Simulation summary

formula & symmetry & system & method & remark & E$_{form}$ [eV/atom] \\
\hline
sodium lithium barium nitride NaLiBa$_{6}$N$_{2}$ & P$\bar{6}$m2, hexagonal & - & PBE+D3(BJ) & doubtful: it includes the strain energy of another functional's geometry & -0.3 \\
ordered In$_{0.8}$Ga$_{0.2}$Sb & Cm, monoclinic & - & PET-MAD-S 1.6 (machine-learned potential) & - & -0.2 \\
Pb$_{3}$Sn$_{2}$Se$_{2}$S$_{3}$ & C2/m, monoclinic & - & DFT-r2SCAN & - & -0.6 \\
ordered Ga$_{0.4}$Al$_{0.6}$Sb & Cm, monoclinic & - & DFT-PBEsol & doubtful: it relaxed to a cell whose proportions differ from the given one's by over 8% & -0.1 \\
W2MoS6 & Cm & - & PBE+D3(BJ) & - & -1.0 \\
HfSnSi$_{2}$O$_{8}$ & I$\bar{4}$, tetragonal & - & DFT-r2SCAN & - & -2.9 \\
tetragonal Mn2As & P4/nmm & - & DFT-r2SCAN & doubtful: it includes the strain energy of another functional's geometry & -0.3 \\
Ir-Rh-Co compound Ir$_{2}$RhCo$_{9}$ & P$\bar{6}$2m, hexagonal & - & DFT-r2SCAN & doubtful: it includes the strain energy of another functional's geometry & 0.0 \\
HfZr$_{3}$C$_{2}$N$_{2}$ & Cmmm, orthorhombic & - & DFT-r2SCAN & doubtful: it includes the strain energy of another functional's geometry & -1.6 \\
Ga$_{4}$Al$_{2}$As$_{5}$P & P1, triclinic & - & DFT-PBEsol & - & -0.4 \\
Al$_{3}$BAs$_{4}$ & P$\bar{4}$3m, cubic & - & MACE-MPA-0 (machine-learned potential) & - & -0.2 \\
HfTi$_{2}$Nb$_{3}$C$_{5}$N & Cm, monoclinic & - & DFT-PBEsol & - & -1.0 \\
CdI2-type MgI2 & P-3m1 & sheet, 1 layer & DFT (LDA) & - & -1.5 \\
rhombohedral bismuth triselenide & - & 2D sheet, layer count 1 & PBE+D3(BJ) & - & -0.3 \\
ordered PdTe$_{0.5}$Se$_{1.5}$ & P2$_{1}$, monoclinic & - & DFT-PBE & - & -0.3 \\
MgCd2ZnS4 & Pm & - & SevenNet-0 (machine-learned potential) & - & -0.9 \\